Calculated properties

tetragonal potassium sodium cadmium selenide KNaCdSe₂ (No. 119)
functional: PET-OMAD-S (machine-learned potential)
lowest ω_opt(Γ) (< 0 if imaginary): 47.82 cm^-1

Sr2Zn2Sb2O (P63/mmc)
functional: r2SCAN+D3(BJ)-ATM
electron band mass: 0.26 m_e

RbK2LaBr6 (R3), +1% biaxial strain in the (0001) plane, other dimensions held
functional: HSE06+BSE
remark: doubtful
ground-state direct-exciton binding energy: 2.041 eV
first bright exciton energy E_X: 3.726 eV
n(589 nm) with excitonic effects: 1.793

Lu3BiO4Br4 (I4mm)
functional: r2SCAN+D3(BJ)
volume: 19.9 Å^3/atom

tetragonal magnesium cadmium selenide Mg₂Cd₃Se₅ (No. 119), +1% isotropic strain within the (001) plane
functional: optB86b-vdW
calculated E_gap: 1.20 eV

hexagonal zirconium iridium germanide ZrIrGe (No. 189)
functional: DFT (LDA)
remark: doubtful: it includes the strain energy of another functional's geometry
enthalpy of formation: -0.93 eV/atom

trigonal lutetium carbide Lu₂C (No. 164)
functional: r2SCAN+D3(BJ)-ATM
basal-plane resistivity scaling figure of merit (ρ_0λ): 20.43 10⁻¹⁶ Ω m²
ρλ along the c-axis: 42.84 10⁻¹⁶ Ω m²

rhombohedral potassium sodium arsenide KNa₂As (No. 160)
functional: DFT (PBEsol)
elastic tensor component C13: 2.46 GPa
elastic tensor component C33: 18.74 GPa
elastic tensor component C44: 4.65 GPa
Poisson's ratio from the Hill-averaged bulk and shear moduli: 0.240
longitudinal sound velocity v_l (polycrystalline): 3.504 km s⁻¹
speed of sound (shear waves, polycrystal): 2.049 km s⁻¹

hexagonal sodium lithium niobium oxide NaLiNb₂O₄ (No. 187), superlattice, 2/2 stacking
functional: DFT (r2SCAN)
hole effective mass (harmonic mean over directions): 0.672 m_e

rhombohedral rubidium lanthanum thallium iodide RbLaTl₂I₆ (No. 146)
functional: DFT (PBEsol)
volume: 47.9 Å^3/atom

rhombohedral CdInPSe (No. 160), under uniaxial strain of -3% in the [0001] direction
functional: PET-OMAD-S (machine-learned potential)
energy relative to the unstrained structure: 6.301 meV per atom
uniaxial tensile stress (negative in compression): -2.492 GPa

perovskite KZnF3 (Pm-3m)
functional: DFT (r2SCAN)
calculated E_gap: 4.58 eV

ZrMo2SiC4 (P3m1), -0.5% biaxial strain in the (10-10) plane
functional: TPSS
calculated E_gap: 0.00 eV

rhombohedral indium gallium vanadium antimonide InGa₃VSb₅ (No. 160)
functional: PBEsol+DMFT
calculated E_gap: 0.00 eV

orthorhombic barium magnesium phosphide Ba₂MgP₂ (No. 36)
functional: evGW@r2SCAN
calculated E_gap: 1.69 eV

Pb2SbAsO4I2 (Amm2)
functional: DFT (LDA)
remark: doubtful: it includes the strain energy of another functional's geometry
enthalpy of mixing ΔH_mix from the Cmcm end members PbSbO₂I and PbAsO₂I: 5.625 meV per atom